Calculated properties

Q: What does DFT-r2SCAN give for La2NiTiO6 (space group R-3) (remark: not the ground state)?
A: The E$_{form}$ is -3.20 eV per atom.

Task: estimate the SG4 result for a 2D slab of Bi$_{5}$SbS$_{4}$Te$_{5}$ (space group Cm, No. 8) (1 layer) (remark: doubtful: it includes the strain energy of another functional's geometry).
Answer: E$_{form}$ -0.20 eV per atom

Task: estimate the PET-OMat-S (machine-learned potential) result for Mo$_{3}$Nb$_{2}$ (space group C2/m, No. 12).
Answer: E$_{form}$ -0.06 eV per atom

Q: What does DFT-PBEsol give for GaInPd$_{2}$Ca (space group P4/nmm, No. 129)?
A: The E$_{form}$ is -0.68 eV per atom.

Q: What does DFT (LDA) give for dititanium carbide (space group Pnma, No. 62) (remark: doubtful: it includes the strain energy of another functional's geometry)?
A: The E$_{form}$ is -0.68 eV per atom.

Q: What does DFT-r2SCAN give for Ir$_{3}$Sc$_{2}$Y (space group P4/mmm, No. 123)?
A: The E$_{form}$ is -1.05 eV per atom.

Q: What does DFT-PBEsol give for Pd$_{3}$PtP (space group C2/m, No. 12)?
A: The E$_{form}$ is -0.42 eV per atom.

Task: estimate the MACE-MPA-0+D3(BJ) (machine-learned potential) result for Ba2HfSe4 (space group P21/m).
Answer: E$_{form}$ -1.74 eV per atom

Q: What does DFT-HSE06 give for ordered Hf$_{0.5}$Ti$_{1.5}$Al (space group P$\bar{3}$m1, No. 164)?
A: The E$_{form}$ is -0.33 eV per atom.

Q: What does DFT-r2SCAN give for Sc3BiTe2 (space group Immm)?
A: The E$_{form}$ is -1.15 eV per atom.

Task: estimate the DFT-PBEsol result for InZnScY (space group P4$_{2}$/mmc, No. 131).
Answer: E$_{form}$ -0.41 eV per atom

Q: What does r2SCAN+SOC give for AlPd$_{2}$Y$_{2}$ (space group P4/mbm, No. 127) (remark: doubtful: it includes the strain energy of another functional's geometry)?
A: The E$_{form}$ is -0.86 eV per atom.

Q: What does DFT (LDA) give for Ni$_{3}$Ti$_{3}$GeSi$_{2}$ (space group P$\bar{6}$2m, No. 189) (remark: doubtful: it includes the strain energy of another functional's geometry)?
A: The E$_{form}$ is -0.78 eV per atom.

Q: What does DFT-r2SCAN give for WMoTl$_{2}$BaO$_{8}$ (space group R3m, No. 160)?
A: The E$_{form}$ is -2.23 eV per atom.

Q: What does DFT-r2SCAN give for Al$_{3}$Pt$_{2}$Sr$_{2}$ (space group C2/m, No. 12)?
A: The E$_{form}$ is -0.90 eV per atom.

Task: estimate the vdW-DF2 result for CuPd$_{2}$CaSrGe$_{3}$ (space group P1, No. 1) (remark: doubtful: it includes the strain energy of another functional's geometry).
Answer: E$_{form}$ -0.50 eV per atom